Calculations on Au2HgGeS2Te2 (C2) (on the lattice of Ag2HgGeS2Te2) with PBEsol yield a lowest zone-center optical phonon frequency (negative if imaginary) of 15.93 cm⁻¹. With MACE-MPA-0 (machine-learned potential), we obtain for Sr2Sc2O5 (C2/m) a lowest zone-center optical phonon frequency (negative if imaginary) of 103.3 cm⁻¹. Calculations on scheelite-type ZrGeO₄ (+4.5% biaxial strain in (001), no Poisson relaxation) with r2SCAN yield a lowest zone-center optical phonon frequency (negative if imaginary) of 147.4 cm⁻¹, a mean electronic dielectric constant ε∞ of 4.729, a mean long-wavelength refractive index of 2.175 and a linear birefringence (e-ray index minus o-ray index) of -0.079. Calculations on Ag₄Au₄Ge (I4/mmm) with r2SCAN yield a lowest zone-center optical phonon frequency (negative if imaginary) of 51.31 cm⁻¹. With PBEsol, we obtain for PbSi₉ (Imm2) a lowest zone-center optical phonon frequency (negative if imaginary) of 51.35 cm⁻¹, an average lattice thermal conductivity at 300 K of 24.58 W/(m·K) and a mean phonon thermal conductivity κph at 300 K, excluding phonon-isotope scattering of 25.20 W/(m·K). With PBEsol, we obtain for Mg₃CdTe₄ (P-43m) (uniaxial strain ∥ [111]: -1.5%) a lowest zone-center optical phonon frequency (negative if imaginary) of 38.80 cm⁻¹, an average lattice thermal conductivity at 300 K of 5.138 W/(m·K), a basal-plane (⊥ c) lattice thermal conductivity at T = 300 K of 5.199 W/(m·K), a lattice thermal conductivity in the c direction at 300 K of 5.017 W/(m·K) and a mean phonon thermal conductivity κph at 300 K, excluding phonon-isotope scattering of 5.233 W/(m·K). With SevenNet-0 (machine-learned potential), we obtain for Mg₅Se₄Te (R3m) a lowest zone-center optical phonon frequency (negative if imaginary) of 33.87 cm⁻¹. With PBEsol, we obtain for Li₂HgGeS₂Te₂ (Fmm2) a lowest zone-center optical phonon frequency (negative if imaginary) of 21.97 cm⁻¹.